crystal	symmetry	theory	surface formation energy [J m⁻²]
(301) Hf₂NbSi₂ surface	P4/mbm, No. 127	DFT-r2SCAN	2.47